{"compound": "SiClCH2CHCH2 dissociation into CH2CHCH2 and SiCl on the Si-terminated (011) surface of IrSi (lattice axes b < a < c)", "method": "RPBE//rev-vdW-DF2", "remark": "not checked against measurements", "reaction energy (each species adsorbed separately) [eV]": -0.11}
{"compound": "dissociation of SiHN(C(CH3)(NCH3))(CH3)* into Me-amd* and SiH* on Cu(111)", "system": "Me-amd: N,N'-dimethylacetamidinate", "method": "r2SCAN+rVV10//rev-vdW-DF2", "remark": "not checked against measurements", "reaction energy (each species adsorbed separately) [eV]": 0.21}
{"compound": "Si3N4 (amorphous)", "system": "reaction Si-N + H2S → Si-SH + H-N of one molecule with one Si-N bond, single reaction site picked for a low TS: breaking bond 1.78 Å, first shell of attacked Si 4 N, first shell of leaving N 3 Si, angles to the bond at leaving atom 108° and 112°", "method": "rev-vdW-DF2 on r2SCAN+rVV10 geometries", "remark": "the same calculation in r2SCAN+rVV10 missed its lab check on reaction energies; a learned potential made the glass; other bonds change too; the molecule splits at another bond first; the attacked bond doesn't fully break", "reaction energy (from the free gas and the empty glass, negative if favourable) [eV]": 2.32}
{"compound": "clean (0001) surface of ruthenium", "system": "reaction Ru(EtCp)(dmpd) → C14H19Ru* + H* (by C-H scission; Ru(EtCp)(dmpd) = (2,4-dimethylpentadienyl)(ethylcyclopentadienyl)ruthenium) at a full inhibitor layer of (dimethylamino)trimethylsilane (bound by SiMe3(NMe2) → SiC5H14N* + ½ H2; 1.9 per nm²), less one molecule per cell,, cell footprint 1.57 nm²", "method": "optB88-vdW//r2SCAN+rVV10", "remark": "not checked against measurements", "reaction energy (from the separated reactants to the adsorbed products) [eV]": -1.97}
{"compound": "surface dissociation step C2H4(ad) → 2 CH2(ad) on CoAl(110), Al/Co termination", "method": "RPBE//rev-vdW-DF2", "remark": "not checked against measurements", "reaction energy (each species adsorbed separately) [eV]": 0.71}
{"compound": "dimer-reconstructed Si(100)-(2×1) surface with each dimer atom capped by one H", "system": "etch step F2(g) → F (on a further Si and a further Si) + F (on the site's own Si), with the surface's Si-Si and Si-Ge parted (the first reaction of F2 near the Si-Ge back bond of (*Ge)2(*GeH)SiH; Ge in place of three of the site's Si neighbours), simulation cell with a 1.18 nm² cross-section parallel to the surface", "method": "RPBE//r2SCAN+rVV10", "remark": "not checked against measurements", "reaction energy (from the separated reactants to the product) [eV]": -4.86}
{"compound": "elementary step Al(CH3CH(CH2)CH3)I2* → I* + Al(CH3CH(CH2)CH3)I* on the Al termination of Al3Ti(110)", "method": "optB88-vdW//rev-vdW-DF2", "remark": "this method puts whole depositions too far uphill; an adsorbate has partly split", "reaction energy (each species adsorbed separately) [eV]": 0.05}
{"compound": "Mo(CO)6(ads) → Mo(CO)5(ads) + CO(ads) on Mo(321)", "method": "RPBE//rev-vdW-DF2", "remark": "this method puts whole depositions too far uphill", "reaction energy (each species adsorbed separately) [eV]": -0.91}
{"compound": "the reaction CH3CHCH* → CH3CCH* + H* on Si-terminated NbSi2(10-12)", "method": "r2SCAN+rVV10//rev-vdW-DF2", "remark": "not checked against measurements", "reaction energy (each species adsorbed separately) [eV]": -0.24}
{"compound": "amorphous HfO2 with 6.7 OH per nm²", "system": "reaction O-H* + HfCl4 → O-HfCl3* + HCl at a full inhibitor layer of benzenethiol (bound by PhSH + OH* → C6H5S* + H2O; 4.2 per nm²), 1.19 nm² cell", "method": "HSE06-D3(BJ)//r2SCAN+rVV10", "remark": "not checked against measurements; one patch of a glass that a learned potential made; other bonds change too", "reaction energy (from the separated reactants to the separated products) [eV]": 0.33}
{"compound": "bare W(110)", "system": "reaction MeSO3H → O3SMe* + H* (by O-H scission; MeSO3H = methanesulfonic acid), 1.13 nm² cell", "method": "rev-vdW-DF2//r2SCAN+rVV10", "remark": "not checked against measurements", "reaction energy (from the separated reactants to the adsorbed products, with the surface annealed) [eV]": -2.77}
{"compound": "otherwise H-covered 4H-SiC(0001)", "system": "reaction C2H2(g) → C2H2* (addition to dangling bonds; one C atom bonds to each site) at two neighbouring top atoms (bare Si and bare Si), 0.98 nm² cell", "method": "HSE06-D3(BJ)//r2SCAN+rVV10", "remark": "not checked against measurements; its electronic state is in doubt", "reaction energy (from the separated reactants to the product) [eV]": -4.68}
{"compound": "amorphous MoO3 surface bearing 4.1 OH groups per square nanometer, a model of the native oxide on Mo metal", "system": "reaction O-H* + MoO2Cl2 → O-MoO2Cl* + HCl at a full inhibitor layer of 3-hexyne (bound by hexyne + H* → C6H11*; 2.7 per nm²), less one molecule per cell,, cell footprint 1.46 nm²", "method": "r2SCAN+rVV10", "remark": "not checked against measurements; one patch of a glass that a learned potential made", "reaction energy (from the separated reactants to the separated products) [eV]": 0.40}
{"compound": "the reaction P2* → 2 P* on Si-terminated Mo3Si(110)", "method": "RPBE//rev-vdW-DF2", "remark": "not checked against measurements; a bond is so stretched that an adsorbate may be little more than its pieces", "reaction energy (each species adsorbed separately) [eV]": -0.25}
{"compound": "F–P bond scission of PF* to F* + P* over Co(0001)", "method": "rev-vdW-DF2", "remark": "not checked against measurements", "reaction energy (each species adsorbed separately) [eV]": -0.13}
{"compound": "surface reaction CH3CH(CH3)O_ads → CH3C(CH3)O_ads + H_ads on single-crystal Ir(111)", "method": "r2SCAN+rVV10//rev-vdW-DF2", "remark": "not checked against measurements", "reaction energy (each species adsorbed separately) [eV]": -0.34}